Calculated properties

formula & system & method & remark & total electron-impact ionization cross section at 70 eV [Å²] & total electron-impact ionization cross section at 100 eV [Å²] & total electron-impact ionization cross section at 200 eV [Å²] & total electron-impact ionization cross section at 500 eV [Å²] & total electron-impact ionization cross section at 1000 eV [Å²] \\
\hline
gaseous WSCl2 & name: dichlorosulfidotungsten & binary-encounter-Bethe (BEB) theory on Hartree-Fock orbitals with an ωB97M-V threshold & not checked against measurements; Hartree-Fock's electronic state may differ from DFT's; a ground state's spin is unsure & 13.7 & 13.2 & 10.2 & 5.90 & 3.55 \\